Computed values

Calculations on SmAlGe [I41md] with DFT-r2SCAN (remark: 4f levels left out) yield a calculated bandgap energy of 0.00 eV.
Calculations on Cs2SnP2 [Ibam, no. 72] with evGW0 yield a calculated bandgap energy of 2.78 eV.
Calculations on burnt lime [P63/mmc, no. 194] with DFT-HSE06 yield a calculated bandgap energy of 4.61 eV. Experiment gives CaO (Fm-3m) a band gap of 7.03 eV.
With DFT-HSE06, we obtain for weberite-type Ba2U2O7 a calculated bandgap energy of 3.50 eV.
With DFT-HSE06, we obtain for Ag2MnGeS4 [I-4, no. 82] a calculated bandgap energy of 2.32 eV.
With r2SCANh, we obtain for Ag2HgSiSe4 [I-42m] a calculated bandgap energy of 0.87 eV.
With DFT-HSE06, we obtain for MgCd2Se3 [Cmc21, no. 36] a calculated bandgap energy of 2.28 eV.
With DFT-r2SCAN, we obtain for K2HfO3 [P63/mcm] a calculated bandgap energy of 4.85 eV.